Calculated properties

GGA-PBE predicts that Li2RhPtGa4 in R-3m (under +2% of biaxial strain in the (0001) plane ({111} on the underlying cubic axes)) has a cell length a of 4.428 Å and a c of 21.04 Å.